Within r²SCAN, intermetallic Ti3ZnIn2 in P4/mmm is found to have a shear modulus of 66.1 GPa, a Young's modulus of 164 GPa, a Poisson ratio of 0.24, a density of 6.78 g/cm³, a hydrostatic bulk modulus of 105 GPa and a universal anisotropy index of 0.40.

yttrium ruthenium platinum silicide (YRuPtSi2) in I-4m2 was studied in r²SCAN, where its shear modulus equals 102 GPa, its Young's modulus equals 256 GPa, its Poisson ratio equals 0.25, its density equals 8.87 g/cm³, its hydrostatic bulk modulus equals 171 GPa and its universal anisotropy index equals 0.18.

Within r²SCAN, intermetallic Ba6AgZn5 in Cmmm is found to have a shear modulus of 14.6 GPa, a Young's modulus of 36.2 GPa, a Poisson ratio of 0.24, a density of 5.13 g/cm³, a hydrostatic bulk modulus of 23.3 GPa and a universal anisotropy index of 0.11.

Co4BP3 in Pm was studied in r²SCAN, where its shear modulus equals 147 GPa, its Young's modulus equals 362 GPa, its Poisson ratio equals 0.23, its density equals 6.76 g/cm³, its hydrostatic bulk modulus equals 225 GPa and its universal anisotropy index equals 0.13.